Calculated properties

1. α-cristobalite SiO2(101) with 2.4 OSiMe3 and 2.4 OH per nm², C atom (in a molecule with no bond to the surface; bonded to H and 2 C; one of 4 alike) of intact adsorbed benzotriazole, coverage 0.61 per nm²: PBEsol ΔSCF on r²SCAN+rVV10 geometries (remark: not checked against measurements; one of several forms of this termination) core-level C 1s binding-energy shift (relative to C bonded to H and 2 C in gaseous benzotriazole, a mean over 4 such atoms) -0.73 eV
2. amorphous indium gallium zinc oxide with an atomic ratio of In:Ga:Zn = 2:3:1, O atom (bonded to 2 Ga and 1 Zn; 3.08 Å from the defect) at an O vacancy holding one H (charge -1; as H on metal; the missing O was bonded to 1 In, 2 Ga and 1 Zn; nearest metals Ga at 1.6 Å, Ga at 1.8 Å, Zn at 2.5 Å, In at 2.8 Å and Ga at 3.3 Å): r2SCAN (remark: such values missed their lab check; a learned potential made the glass; metals trap two of the electrons, and in HSE06 such forms are almost never as stable as charge +1) ¹⁷O quadrupole coupling C_Q (eQV_zz/h) 5.01 MHz, asymmetry parameter η of the electric field gradient tensor 0.56